Simulation summary

With HSE06 on r2SCAN geometries, we obtain for InGaZnO4 (space group R3m) doped with 3.1×10²¹ cm⁻³ Ta on 25% of the In sites (Ga and Zn on separate crystal planes, periodically arranged neutral dopants, cell fixed to the undoped r2SCAN one, spin-orbit interaction omitted) (remark: not checked against measurements) a mean energy of the lowest majority-spin Ta d level in the conduction band (above the valence band edge) of 3.50 eV, a bottom of the lowest majority-spin Ta d level in the conduction band (above the valence band edge) of 3.44 eV, a top of the lowest majority-spin Ta d level in the conduction band (above the valence band edge) of 3.64 eV, an occupancy of the lowest majority-spin Ta d resonance in the conduction band of 100 % and a share on Ta of the lowest majority-spin Ta d level in the conduction band of 73 %.